Simulation summary

| Formula | System | Theory | Remark | Result |
|---|---|---|---|---|
| O vacancy with added NH near the interface of SiO2 on Si(001) (model 2) | distance from interface 1 into the Si: 0.8 Å | r²SCAN | one site in one model; this method missed its lab check | length of the N-H bond, charge 0 1.015 Å; harmonic-approximation N-H stretch wavenumber ν̃ at q = 0 3513 1/cm; anharmonic ν(N-H), q = 0 3364 1/cm; harmonic N–D stretching frequency, charge state 0 2567 1/cm; N-D stretch frequency including anharmonicity, defect charge 0 2487 1/cm |
| an O vacancy with added NH near the interface of monoclinic HfO2(001) on amorphous SiO2 | 0.7 Å into the monoclinic HfO2 from interface 1 | r²SCAN | one site in one model; this method missed its lab check | length of the N-H bond, charge 0 1.013 Å; harmonic-approximation N-H stretch wavenumber ν̃ at q = 0 3493 1/cm; anharmonic ν(N-H), q = 0 3311 1/cm; harmonic N–D stretching frequency, charge state 0 2553 1/cm; N-D stretch frequency including anharmonicity, defect charge 0 2455 1/cm |
| an N vacancy with added OH near the interface of Al2O3 on GaN(0001) | 1.5 Å into the GaN from interface 1, the Ga face, (0001), of GaN against Al2O3 | r²SCAN | one site in one model; the passivant doesn't stay bonded at the defect; this method missed its lab check | length of the N-H bond, charge +2 1.016 Å; harmonic-approximation N-H stretch wavenumber ν̃ at q = +2 3460 1/cm; anharmonic ν(N-H), q = +2 3307 1/cm; harmonic N–D stretching frequency, charge state +2 2528 1/cm; N-D stretch frequency including anharmonicity, defect charge +2 2446 1/cm |
| O on N's site with added H near the interface of Si3N4 on the polar faces of GaN | distance from interface 1 1.4 Å, within GaN, (0001) Ga-face in contact with Si3N4 | r²SCAN | one site in one model; its depth differs with its charge; this method missed its lab check | length of the N-H bond, charge +2 1.027 Å; harmonic-approximation N-H stretch wavenumber ν̃ at q = +2 3343 1/cm; anharmonic ν(N-H), q = +2 3178 1/cm; harmonic N–D stretching frequency, charge state +2 2443 1/cm; N-D stretch frequency including anharmonicity, defect charge +2 2354 1/cm |